Na3Li2InO4 (C2, monoclinic)
functional: r²SCAN
calculated electronic band gap: 1.5 eV

In2GaP3 (P3m1), -2.25% biaxial strain in the (0001) plane
functional: QSGW
calculated electronic band gap: 1.8 eV

Cd4MgBeS2Se4 (Cm)
functional: DD-RSH-CAM
calculated electronic band gap: 2.3 eV

GeSiCSn (P3m1, trigonal), at 5 GPa
functional: HSE06
calculated electronic band gap: 0.0 eV

Ag2CuAsTe4 (I-4, tetragonal)
functional: r²SCAN
calculated electronic band gap: 0.0 eV

In2Al3As5 (I-4m2)
functional: HSE06
calculated electronic band gap: 1.7 eV

Mg2Zn3Al (R-3m), -0.8% biaxial strain in the (0001) plane
functional: GGA-PBEsol
calculated electronic band gap: 0.0 eV

Pd2Ni (I4/mmm, tetragonal), +3% uniaxial strain along [001]
functional: HSE06
calculated electronic band gap: 0.0 eV

Mg2YIr2 (I4/mmm, tetragonal), on the lattice of Mg2YFe2
functional: r²SCAN
calculated electronic band gap: 0.0 eV

cuprous chromite (Cmcm, orthorhombic), +1.5% uniaxial strain along [100]
functional: PBEsol+DMFT
calculated electronic band gap: 1.8 eV
experiment: unstrained CuCrO2 (R-3m): band gap = 3.2 eV

Rb4HCl2Br (P2/m, monoclinic)
functional: GW (G₀W₀@HSE06)
calculated electronic band gap: 6.3 eV

VAl2 (P6/mmm, hexagonal)
functional: TM
calculated electronic band gap: 0.0 eV